Calculated properties

Cu₂C₃S₃ (space group P1̄, triclinic) by r2SCAN => energy of formation 0.03 eV/atom
ZnTiN2 (space group P3m1) by r2SCAN => energy of formation -1.02 eV/atom
Na₃CoO₃ (space group P1̄, triclinic) by r2SCAN+U => energy of formation -1.50 eV/atom
Mg2VF6 (space group P42/mnm) by r2SCAN+U => energy of formation -3.56 eV/atom
Lu4Hf3O12 (space group P-1) by r2SCAN => energy of formation -3.85 eV/atom
OsOCl₂ (space group Immm, orthorhombic) by r2SCAN+rVV10 => energy of formation -0.89 eV/atom
LaTaO₄ (space group P2/c, monoclinic) by r2SCAN => energy of formation -3.52 eV/atom
YTa₇O₁₉ (space group P6̄c2, hexagonal) by r2SCAN => energy of formation -3.20 eV/atom
Cu₂CdSnTe₂S₂ (space group Fmm2, orthorhombic) by r2SCAN+rVV10 => energy of formation -0.34 eV/atom
MgFe(CO3)2 (space group P-1) by r2SCAN+U => energy of formation -1.96 eV/atom
HfTeO₅ (space group C2/c, monoclinic) by r2SCAN => energy of formation -2.19 eV/atom
BaLa₂O₄ (space group Cmcm, orthorhombic) by r2SCAN => energy of formation -3.39 eV/atom